Calculated properties

Task: estimate the G0W0 from r2SCAN, before the exciton result for AlVO4 (Cmcm).
Answer: theoretical G₀W₀ quasiparticle gap (excitonic effects neglected) 5.55 eV